First-principles data

Co<sub>3</sub>Cu<sub>5</sub> [R-3m], Pd<sub>Cu</sub> (next to 6 Co and 6 Cu), dopant: Pd, 20%
functional: DFT-LDA
density of states N(E) averaged over approximately E<sub>F</sub> ± 0.4 eV: 0.921 states/eV per atom
spin polarisation in the vicinity of the Fermi level: -58.65 %
net μ<sub>spin</sub> per cell: 5.149 μ_B
highest spin moment of any atom: 1.654 μ_B

CsScGeBr<sub>6</sub>(11-20) surface [P312], 7.0 Å thick film
functional: GGA-PBEsol
conduction band minimum below the vacuum level: 3.62 eV